A neutral platinum vacancy in Ta2PtAl3 in R-3m, no. 166 (24 atoms per supercell) was studied in r2SCAN, where its DOS near E_F (about ±0.4 eV) equals 0.475 states/eV per atom.
Within r²SCAN+D3(BJ), NbSn2S6 in C2/m, no. 12 is found to have a DOS near E_F (about ±0.4 eV) of 0.255 states/eV per atom.
Within PBEsol, Sn6AsTe3S2 in C2/m is found to have a DOS near E_F (about ±0.4 eV) of 0.331 states/eV per atom.
Within PBEsol, V2NiRu7Si6 in Fmm2, no. 42 is found to have a DOS near E_F (about ±0.4 eV) of 0.567 states/eV per atom and a ΔH_mix relative to VRu4Si3 (P4/mmm) and VNi4Si3 (P4/mmm) of 18.62 meV atom⁻¹.
A neutral scandium vacancy (13-fold site) in YSc2Zn in P4mm, no. 99 (32 atoms per supercell) was studied in r2SCAN, where its DOS near E_F (about ±0.4 eV) equals 1.287 states/eV per atom.
Within HSE06, a cadmium dopant on a gallium site in BaPd3Ga2 in P6/mmm, no. 191 (on 1 of 12 sublattice sites) is found to have a DOS near E_F (about ±0.4 eV) of 0.242 states/eV per atom.
A tantalum dopant on a copper site in Cu3Sn in P6_3/mmc, no. 194 (on 1 of 18 sublattice sites) was studied in HSE06, where its DOS near E_F (about ±0.4 eV) equals 0.257 states/eV per atom.
ordered Ti0.75Hf0.25 in Cmcm, no. 63 was studied in r2SCAN, where its DOS near E_F (about ±0.4 eV) equals 1.089 states/eV per atom.
SrRhGa6 in P4/mmm, no. 123 was studied in r²SCAN+SOC, where its DOS near E_F (about ±0.4 eV) equals 0.320 states/eV per atom.
L21 MnCo2Sn was studied in MN15-L, where its DOS near E_F (about ±0.4 eV) equals 0.684 states/eV per atom, its spin polarization P close to the Fermi level equals -42.76 % and its max. atomic spin moment m_s equals 3.764 μ_B. Experimentally, it has an ordered moment of 3.6 μB (L2_1, for Mn).
A chlorine dopant on an oxygen site (site 2 of 4) in Ba3ZrTa2O9 in P4/mmm, no. 123 (on 1 of 18 sublattice sites) was studied in r2SCAN, where its DOS near E_F (about ±0.4 eV) equals 0.216 states/eV per atom.
A neutral H interstitial in La5Pb3S in P63/mcm (36-atom cell) was studied in r2SCAN, where its DOS near E_F (about ±0.4 eV) equals 0.587 states/eV per atom.
Within r2SCAN, neutral antisite aluminum on the nickel sublattice (next to 6 Al and 3 Hf) in YHfNi2Al4 in Amm2, no. 38 (32 atoms per supercell) is found to have a DOS near E_F (about ±0.4 eV) of 0.346 states/eV per atom.
Sn4S5 in I4/m was studied in HSE06, where its DOS near E_F (about ±0.4 eV) equals 0.329 states/eV per atom.
Within BEEF-vdW, the neutral oxygen interstitial in HfZr6N7 in C2/m, no. 12 (28 atoms per supercell) is found to have a DOS near E_F (about ±0.4 eV) of 0.289 states/eV per atom.
Within r²SCAN+rVV10, a palladium dopant on a ruthenium site (14-fold site) in Ru2PtNiAl4 in P4mm, no. 99 (on 1 of 8 sublattice sites) (remark: doubtful) is found to have a DOS near E_F (about ±0.4 eV) of 0.342 states/eV per atom.